Calculated properties

Within ωB97M-V/C-PCM//B3LYP-D4, the aqueous cleavage of the Si-O bond of Si(CH=CH2)(CH3)2-OSiH3 (a cluster model of a silylated oxide or low-k film) by acid hydrolysis with H3O⁺ (3 further explicit waters, etchant at 1 mol/L, direct path with no adduct) (remark: this method missed its lab check; probably too high, as the hydronium must stay beside the bond) is found to have a relative Gibbs energy of the pre-reactive complex (25 °C, separated reactants as zero) of 41.0 kJ/mol, a relative free energy of the transition state with respect to the separated reactants, one Si-O bond forms, another Si-O bond breaks and H transfers, 25 °C of 99.8 kJ/mol and a Gibbs free energy of the product complex relative to the separated reactants at 25 °C of 52.1 kJ/mol.